FeMg3S8 in R-3, substitutional N on the S site (next to 1 S), 12.5% N / DFT-PBE / largest spin moment on one atom: 0.351 μB
Sb2S3 in C2/m, substitutional Mg on the Sb site (3-fold site), 1 in 12 / DFT (LDA) (remark: doubtful: it includes the strain energy of another functional's geometry) / substitution energy: -1.5 eV
BeCu3O4 in P3m1, substitutional N on the O site (site 1 of 4), 6.25% N / DFT-PBEsol / density of states within about 0.4 eV of the Fermi level: 0.806 states/eV per atom / spin polarisation near the Fermi level: -3.69 % / net spin moment of the cell: 1.72 μB / largest spin moment on one atom: 0.387 μB
ZrSnS4 in Imma, (110) slab, 7.6 Å film / HSE06@PBE / electron affinity: 4.8 eV